Calculated properties

Ca2Pd6Si (calcium palladium silicide) in R-3m, rhombohedral, (10-14) facet by DFT-r2SCAN -> WF 4.11 eV
CaPbCdF6 (calcium lead cadmium fluoride) in P3m1, trigonal by r2SCAN+rVV10 -> E_form -3.11 eV per atom